crystal	symmetry	case	functional	remark	E_surf [J/m2]
monoclinic Sc₄Ga₄Ti₇GeNb₄Sb₄O₄₈	No. 8	(110) face	r²SCAN	-	1.13
(NO)(BF4)	P212121	(010) surface	r2SCAN+rVV10	-	0.24
trigonal Sc₂TiC₃ (scandium titanium carbide)	No. 164	(011̄1) face	r²SCAN	-	0.55
tetragonal Ga₂NbTi₈SbH₃	No. 123	(113) face	GGA-PBEsol	-	1.76
PtGeSe	Pca21	(010) surface	r²SCAN	-	0.65
monoclinic Ba₂Te₇O₁₆	No. 5	(001) face	r²SCAN	-	0.41
rhombohedral ScInS₂ (scandium indium sulfide)	No. 166	(0001) face	r2SCAN+rVV10	-	0.21
Pt2TiO6	P42/mnm	(111) surface	r²SCAN	may be polar	1.78